Calculated properties

the reaction CH2CHCH* → CHCHCH* + H* on Al-terminated NiAl(100) / optB88-vdW//rev-vdW-DF2 (remark: the same calculation in rev-vdW-DF2 missed its lab check) / ETS − EIS, with the adsorbed reactant as initial state 0.88 eV
amorphous Si3N4 functionalized with NH2 (4.3/nm²) and NH (4.3/nm²), etch step (*N)2(*NH)SiF + HF(g) → (*N)(*NH)SiF2 + *NH (HF breaking the Si-N back bond (to *N)), central Si with r(Si–F) = 1.61 Å and r(Si–N) = 1.70, 1.78, 1.82 Å before reaction, scissile bond 1.78 Å, A_cell = 1.16 nm² / r²SCAN+rVV10 (remark: not checked against measurements; a proton is already shared or passed in the adsorbed state; one patch of a glass that a learned potential made; one site of one small amorphous model; the surface is metastable, as it has a lower form) / E_ads of the reactant (negative if bound) -0.78 eV
reaction Si3H8* → SiH3SiH2* + SiH3* on Ni/Si-terminated NiSi(111) precovered with 1.3 iPr-amd per nm², 1.54 nm² cell, iPr-amd: N,N'-diisopropylacetamidinate / harmonic transition-state theory on rev-vdW-DF2 (remark: this method missed its lab check on clean surfaces' barriers; an adsorbed state may be short-lived; only a state on top of the layer, and a chemisorbed one may have been missed; it may split as it lands; the layer rearranges into a higher form than its reference, and a lower one may exist) / lg(k_fwd/s⁻¹) at 200 °C 6.5 / lg(k_fwd/s⁻¹) at 300 °C 7.2 / lg(k_fwd/s⁻¹) at 400 °C 7.8
amorphous InGaZnO_x (In/Ga/Zn molar ratio 1/4/1), Ga atom (with a share of the trapped electrons; neighbours O at 1.85, 1.89 and 1.91 Å; nearest metal Ga at 2.60 Å; 1.71 Å from the defect) at an O vacancy (charge 0; the missing O was bonded to 3 Ga; nearest metals Ga at 1.4 Å, Ga at 1.7 Å, Ga at 2.4 Å, Ga at 3.5 Å and In at 3.6 Å) / r2SCAN (remark: a learned potential made the glass) / additional s electron count in the atom's sphere compared with its defect-free value 0.08
CaSi [Cmcm], interstitial N next to a vacancy of Ca / RPBE + defect scattering theory (remark: not checked against measurements) / Tr(Δρ0)/(3c) (c → 0) 65.3 μΩ cm per at.%
amorphous InGaZnO_x (In/Ga/Zn molar ratio 4/2/3), interstitial H (charge -1) / r2SCAN (remark: not checked against measurements; a learned potential made the glass; with the core hole its sign may differ; some sites include a lasting rearrangement of the glass; most sites probably have a lower form) / site-to-site 1σ variation in the initial-state O 1s CLS for 24 sites, each an average over O within 4 Å of the defect, relative to the same atoms without the defect 0.08 eV
aqueous conversion of [Ce(C2O4)(OH)(H2O)5]⁺ (square antiprismatic, singlet, ligand bound by 2 carboxyl O) to [CeO(C2HO4)(H2O)4]⁺ (pentagonal bipyramidal, singlet, ligand bound by 2 carboxyl O, protonated at carboxyl O), balanced by liquid water; ligand, in any protonation state: oxalate / r²SCAN-D4/SMD//B3LYP-D4 with no outer waters (remark: not checked against measurements) / standard free energy change ΔG° at 25 °C 32.9 kJ mol⁻¹
Cd-doped wurtzite ZnO with Cd on 8.33% of cation sites, (0001) thin film, in-plane biaxial strain +2%, one Zn44Cd4O48 quasirandom supercell, homogeneous ferroelectric switching along the path through the planar h-BN-like configuration / r2SCAN (remark: not checked against measurements) / switching barrier Eb 150.7 meV per formula unit / energy of the switched state relative to the initial state, with the dopant sites unchanged 0.0 meV per formula unit / half the switched polarization along c 74.1 μC/cm²
GeSe2 (amorphous), reaction Ge-Se + HF → Ge-F + H-Se of one molecule with one Ge-Se bond, at a typical Ge–Se–Ge linkage of 80°, breaking bond 2.38 Å, target Ge bonded to 4 Se, leaving Se to 2 Ge / r²SCAN+rVV10 (remark: a learned potential made the glass) / calculated electronic gap of the cell at k = 0 before the gas molecule enters 1.28 eV / calculated zone-center band gap of the supercell with the intact molecule next to the reaction site 1.28 eV / calculated transition-state band gap at Γ 1.22 eV / calculated Γ-point band gap of the product supercell 1.29 eV
aqueous HF/H3O⁺ cleavage of the Ge–Ge bond in GeH(GeH3)(OH)–GeH3, a cluster model for germanium, 3 extra explicit H2O, [preassociated etchant] = 1 M, associative mechanism / LC-ωPBE-D3(BJ)/SMD//B3LYP-D4 (remark: this method missed its lab check; the change with temperature is unreliable; ωB97M-V's barriers for Ge and SiGe are far above those from measured etch rates) / decadic logarithm of the Eyring–Polanyi rate per bond in s⁻¹ at 80 °C with the pre-formed etchant complex at 1 mol dm⁻³ -11.9
F-covered amorphous HfO2 (6.7 F atoms/nm²), ligand transfer F* + SiHCl(CH3)2 → Cl* + SiHF(CH3)2, which hands Cl to a top Hf atom (originally bonded to 5 F and 1 O), periodic surface cell, 1.19 nm² in area / rev-vdW-DF2//r²SCAN+rVV10 (remark: r2SCAN+rVV10 missed its lab check on barriers; a higher saddle may lie on the way; a more strongly bound state lies off this path; one patch of a glass that a learned potential made; the barrier may be largely the molecule's release from another site; the surface is metastable, as it has a lower form) / overall activation energy with desorption included, taken as the largest climb from any state to a later one 1.02 eV
amorphous oxide of Ga and Zn in the atomic ratio 1:5, Zn atom (bonded to 3 O and 1 H; to 4 O without the defect; 1.68 Å from the defect) at an O vacancy holding one H (charge +1; as H on metal; the missing O was bonded to 1 Ga and 2 Zn; nearest metals Zn at 1.7 Å, Zn at 1.8 Å, Ga at 2.9 Å, Zn at 3.0 Å and Zn at 3.5 Å) / HSE06 on r²SCAN geometries (remark: such values missed their lab check; a learned potential made the glass) / ⁶⁷Zn quadrupolar coupling constant C_Q 49.4 MHz